DFT results

At the r2SCAN meta-GGA level, a (100)-cut slab of BaZn2InSn (~9 Å thick, indexed on the ordered crystal's axes, outermost In replaced by Ga) shows a work function of 3.44 eV.

According to HSE06 hybrid DFT, the (11-20) surface of ScO (space group R-3m) (9.8 Å film) has a work function of 2.62 eV.

At the DFT (PBEsol) level, a Pd4AuSn(010) slab (space group No. 12) (7.9 Å thick film) shows a work function of 4.87 eV.

According to WC, a (100)-cut slab of Ni2InSn2 (~9 Å thick ({100} of the parent tetragonal lattice), outermost Sn replaced by Si) has a work function of 4.52 eV.